First-principles data

Formula	Symmetry	Case	Theory	Remark	Result
intermediate of the gas-phase silylation Hf(N(CH3)2)4 + SiHCl3 → Hf(N(CH3)2)3(SiCl3) + HN(CH3)2	-	singlet, whose only reacting bonds are the old Hf-N and the new H-N, off the path	ωB97X-D3(BJ)	-	r_H–N (bond formed during the reaction) 1.02 Å; H-N Mayer bond order (bond formed by the reaction) 0.91
In-Zn-O in the amorphous phase (In:Zn at. ratio 1:5)	-	O atom (bonded to 4 Zn; 3.19 Å from the defect) at interstitial H (charge +1; as a hydroxyl; nearest metals Zn at 2.3 Å, Zn at 2.4 Å, Zn at 2.8 Å, Zn at 2.8 Å and Zn at 2.8 Å)	LAK on r2SCAN geometries	such values missed their lab check; a learned potential made the glass	oxygen-17 quadrupolar coupling C_Q 2.06 MHz
baddeleyite-type HfO2	-	Al_{Hf}-S_{O} complex, charge +3, on the O site with 3 Hf at 2.04 to 2.14 Å, atom: Al with 5 O at 1.83 to 2.00 Å, 1 S at 2.30 Å and 2 Hf at 2.76 to 2.83 Å, part of the defect	PBEsol ΔSCF on r2SCAN geometries	such values missed their lab check, which had only other elements	Al 2p core-level shift with respect to Al_Hf in the -1 charge state 0.19 eV
breaking of the Zr-O bond in a cluster model of ZrO2, Zr(OH)3-OZr(OH)3, on reaction with HF2⁻ in the aqueous phase	-	3 further explicit waters, etchant at 1 mol/L, a path on which the metal first binds the new group	PBE0-D3(BJ)/SMD//B3LYP-D4	this method missed its lab check; includes the metal's uptake of water; the metal may hold too few waters; forms with a further bridge, which can be much lower, were left out	Gibbs energy change ΔG for forming the prereaction complex from the separated reactants at 25 °C -38.1 kJ mol⁻¹; free energy of the Zr–F bond-forming transition state TS1 relative to the isolated reactants at 25 °C -16.8 kJ mol⁻¹; relative Gibbs energy of intermediate 1 (bond intact, new group other than H2O on the metal center, 25 °C, separated reactants = 0) -83.1 kJ mol⁻¹; relative free energy of TS2 at 25 °C (Zr-F bond formation, separated reactants taken as zero) -48.2 kJ mol⁻¹; relative Gibbs energy ΔG of INT2 (bond uncleaved, incoming non-water group bound to the metal, 25 °C, separated reactants as zero) -118.4 kJ mol⁻¹; Gibbs energy of the third transition state relative to the separated reactants (Zr-O forms and Zr-O breaks, 25 °C) -70.6 kJ/mol
amorphous In-Zn oxide (In:Zn = 5:1)	-	In atom (bonded to 6 O; 3.92 Å from the defect) at an O vacancy (charge 0; the missing O was bonded to 3 In; nearest metals In at 1.7 Å, In at 1.8 Å, In at 2.1 Å, In at 3.5 Å and In at 3.8 Å)	DFT-r2SCAN	such values missed their lab check, which had only other elements; a learned potential made the glass; it may ionize in a larger cell	indium-115 quadrupolar coupling C_Q 185 MHz; EFG asymmetry parameter η 0.89
Ho-doped m-ZrO2 (P21/c), 6.25 cat% Ho, with 1.56% compensating O vacancies	-	stress-free, one quasi-random Zr30Ho2O63 cell	r2SCAN+rVV10	-	ECN(Ho) 6.8; mean interatomic distance from Ho to its bonded neighbors 2.272 Å; ECN(Zr) 6.6; mean interatomic distance from Zr to its bonded neighbors 2.138 Å; ECN(O) 3.4; mean interatomic distance from O to its bonded neighbors 2.145 Å
reaction Ti(N(CH3)2)2Cl2* → Ti(CH3NCH2)(N(CH3)2)Cl2* + H* on Al-terminated Al3Ti(110) precovered with 5.0 C2H5 per nm²	-	1.4 nm² cell	rev-vdW-DF2	this method missed its lab check on clean surfaces' barriers; the barrier may be too high, as the path starts above the reactants' lowest state; the program warned about an electronic state; the layer rearranges into a higher form than its reference, and a lower one may exist	reaction barrier measured from the adsorbed reactant 2.19 eV; saddle-point energy with respect to the gaseous reactant 1.67 eV
β-Si3N4	P63/m	Bi on Si's site, charge 0, spin 1/2, about Cs symmetry, nucleus: Si with 4 N at 1.69 to 1.76 Å, 3.97 Å from the atom with the most spin	PBEsol on HSE06 geometries	this charge is never the stable one	Voronoi spin population of the atom 0.006 electrons
cubic Y2O3	Ia-3, cubic	Si_{Y}, charge 0, spin 1/2, on the Y site with 6 O at a mean 2.28 Å, about C1 symmetry, nucleus: O with 4 Y at 2.25 to 2.30 Å, 4.2 Å from the atom with the most spin	DFT-HSE06	this charge is never the stable one	¹⁷O principal hyperfine coupling constant (smallest in magnitude) -6.37 MHz; oxygen-17 hyperfine interaction tensor eigenvalue with the middle absolute value -6.45 MHz; largest-magnitude principal value of the ¹⁷O hyperfine tensor -11.9 MHz; core-polarization contribution to the ¹⁷O isotropic hyperfine coupling constant 1.15 MHz
elementary step CH3CH2I* + * → CH2CH2I* + H* on Pt(111)	-	-	harmonic transition-state theory on rev-vdW-DF2	this method missed its lab check on barriers; further bonds break past the saddle	200 °C forward rate constant, log10(k/s⁻¹) 11.0; 300 °C forward rate constant, log10(k/s⁻¹) 11.2; 400 °C forward rate constant, log10(k/s⁻¹) 11.5; base-10 logarithm of the per-site reverse rate constant in s⁻¹ at 300 °C and unit coverages 10.6; log10 of the reactive sticking coefficient at 300 °C 0.0
solid Ga(C7H14NOS)3 (C7H14NOS has SMILES CC(C)N(C(=O)[S-])C(C)C)	-	molecular crystal, space group P-1, 2 formula units per primitive cell, hypothetical packing copied from the In analogue	rev-vdW-DF2	this method missed its lab check on differences between like compounds; melting and decomposition are ignored; this method overstates metal-organics' vapor pressures, on average over tenfold; the molecule's bonding changes as it leaves the crystal; this functional's sublimation energies depend on the pseudopotentials	decadic logarithm of the saturation pressure p_sat in Pa at 25 °C -10.4; decadic logarithm of the saturation pressure p_sat in Pa at 175 °C -0.1; decadic logarithm of the saturation pressure p_sat in Pa at 225 °C 2.0; decadic logarithm of the saturation pressure p_sat in Pa at 275 °C 3.6; temperature giving 1 Torr saturation vapor pressure over the solid 503 K
rutile SnO2	-	F_{O}-Ga_{Sn} complex, charge +1, spin 1/2, about Cs symmetry, nucleus: F with 2 Sn at 2.14 to 2.15 Å and 1 Ga at 2.36 Å, part of the defect, 3.17 Å from the atom with the most spin	r2SCAN on HSE06 geometries	-	Voronoi spin population of the atom -0.001 electrons
Tl-doped InP (F-43m, 6.25% of In sites substituted, 1.2×10²¹ cm⁻³)	-	periodic array of neutral dopants, at the undoped r2SCAN+rVV10 lattice, no spin-orbit coupling	DFT-r2SCAN	not checked against measurements	number of free carriers each dopant contributes to the host bands 0.00
a-InGaZnO4 (cooling rate 270 K/ps)	-	O atom (bonded to 1 In and 2 Ga; 3.25 Å from the defect) at an O vacancy with one H 2.3 Å away (charge -1; as H on metal; the missing O was bonded to 2 In and 2 Zn; the metals nearest to the vacant site are Zn at 1.6 Å, In at 1.8 Å, Zn at 1.9 Å, In at 2.3 Å and Ga at 3.4 Å)	DFT-r2SCAN	not checked against measurements; a learned potential made the glass; it may ionize in a larger cell; metals trap two of the electrons, and in HSE06 such forms are almost never as stable as charge +1; without the cell's charged background, about 0.2 eV higher per unit of positive charge; with the core hole its sign may differ	initial-state O 1s core-level binding energy shift relative to the O average in the defect-free film -0.37 eV; initial-state O 1s core-level binding energy shift relative to the same atom in the defect-free structure -0.13 eV
TaB2	P6/mmm	Ag migration by the vacancy mechanism, on Ta's site, paired with a vacancy of Ta	DFT-r2SCAN	not checked against measurements; the ideal crystal is unstable in this method; an upper bound; activation energies built on it missed their lab check	in-plane migration barrier, (001) plane 5.72 eV; upper bound on the 3D migration barrier 7.92 eV; energy of the highest solute–vacancy exchange transition state above the lowest-energy solute–vacancy pair 0.26 eV
decomposition of CoCl2* to CoCl* + Cl* over Al/Co-terminated CoAl(110) in the presence of coadsorbed CH3 (6.6 nm⁻²)	-	0.91 nm² cell	optB88-vdW//rev-vdW-DF2	the same calculation in rev-vdW-DF2 missed its lab check on clean surfaces' barriers	reverse activation barrier from the separately adsorbed products 0.77 eV; saddle-point energy with respect to the gaseous reactant -1.53 eV
cubic InP	F-43m, cubic	F interstitial at the In-core 90° Shockley partial dislocation, Burgers vector 1/6⟨112⟩, line along ⟨110⟩, glide plane (111), core structure: glide set, with the double-period reconstruction, one defect per 16.7 Å of line	HSE06 on r2SCAN geometries	the same calculation in r2SCAN missed its lab check in Si; includes the potential of a charged line, which depends on the cell	binding energy of the defect to the dislocation, positive for attraction, Fermi level 64% of the way from VBM to CBM, charge state +1 at the core vs -1 in the bulk 1.50 eV; defect–dislocation interaction energy at defect charge q = +1, with attraction counted as positive 2.47 eV
rutile TiO2	P42/mnm	Ga on Ti's site next to Ga on Ti's site, charge -2, atom: Ga with 6 O at 1.95 to 1.99 Å, part of the defect	HSE06 ΔSCF on r2SCAN geometries	such values missed their lab check, which had only other elements	Ga 2p core-level shift with respect to Ga_Ti in the -1 charge state -0.06 eV
Ga-Zn-O in the amorphous phase (Ga:Zn at. ratio 5:1)	-	Ga atom (bonded to 4 O; 3.05 Å from the defect) at an O vacancy with two H 2.7 and 4.2 Å away (charge +2; as one H on metal and a hydroxyl; the missing O was bonded to 3 Ga; the metals nearest to the vacant site are Ga at 2.0 Å, Ga at 2.1 Å, Ga at 2.4 Å, Ga at 2.8 Å and Ga at 3.4 Å)	DFT-r2SCAN	such values missed their lab check; a learned potential made the glass; the sign means little, as η is near 1	quadrupole interaction constant C_Q of the ⁷¹Ga nucleus -22.1 MHz; EFG asymmetry parameter η 0.95
amorphous In-Ga-Zn oxide (In:Ga:Zn = 10:1:1)	-	Ga atom (neighbours O at 1.83, 1.84 and 1.85 Å; H at 1.68 Å; nearest metal In at 2.89 Å; 1.68 Å from the defect) at an O vacancy holding two H (charge +2; as one H on metal and a hydroxyl; the missing O was bonded to 2 In and 1 Ga; nearest metals Ga at 1.8 Å, In at 2.0 Å, In at 2.3 Å, In at 3.2 Å and In at 3.5 Å)	DFT-r2SCAN	such values missed their lab check; a learned potential made the glass	quadrupole interaction constant C_Q of the ⁷¹Ga nucleus 19.5 MHz; EFG asymmetry parameter η 0.86
amorphous Ga-Zn oxide (Ga:Zn = 1:2)	-	O atom (bonded to 2 Ga and 1 Zn at 1.87 to 2.11 Å), defect-free, quenched sample 4	r2SCAN with semicore states	such values missed their lab check; a learned potential made the glass	oxygen-17 quadrupolar coupling C_Q 4.91 MHz
amorphous In-Ga oxide (In:Ga = 1:2)	-	O atom (bonded to 2 In and 1 Ga; 3.38 Å from the defect) at interstitial H (charge +1; as a hydroxyl; nearest metals Ga at 2.5 Å, In at 2.6 Å, Ga at 2.6 Å, In at 2.7 Å and In at 2.9 Å)	DFT-r2SCAN	such values missed their lab check; a learned potential made the glass	oxygen-17 quadrupolar coupling C_Q 4.38 MHz; EFG asymmetry parameter η 0.22
the aqueous cleavage of the Sc-O bond of Sc(OH)2(H2O)-OSc(OH)2(H2O) (a cluster model of Sc2O3) by H2O2 (keeping its O-O bond)	-	3 further explicit waters, etchant at 1 mol/L, a path on which the metal first binds the new group	r2SCAN-D4/SMD//B3LYP-D4	this method missed its lab check; the metal has fewer neighbors than in many solids, so may react far more easily than its film; the metal may hold too few waters; ωB97M-V's barriers on metals are below measured ones; forms with a further bridge, which can be much lower, were left out	ΔG‡(25 °C, largest rise from reactants or any earlier minimum, incl. off-path) 44.5 kJ mol⁻¹; base-10 logarithm of the per-bond Eyring rate in s⁻¹ at 25 °C and an etchant concentration of 1 mol L⁻¹ 5.0
a shorted capacitor of polar (Pca21) Hf0.5Zr0.5O2 (001) between O-ended RuO2(100) electrodes	-	8 cation planes thick, ordered alloy, rutile RuO2 strained to fit the film, abrupt single-domain model, polarization counted from cubic fluorite, with 1 O removed for each outermost cation at its top interface, polarized toward the top interface, at the interface that the polarization points away from	r2SCAN+rVV10	not checked against measurements; an electrode reconstructed; the film reconstructed here	areal density of contacts between zirconium in the film and oxygen in the electrode 5.0 per nm²; d_min(Zr_film–O_electrode) 2.15 Å; mean contact distance between the film's zirconium and the electrode's oxygen atoms 2.32 Å; areal density of contacts between zirconium in the film and ruthenium in the electrode 7.6 per nm²; d_min(Zr_film–Ru_electrode) 2.94 Å; mean contact distance between the film's zirconium and the electrode's ruthenium atoms 3.36 Å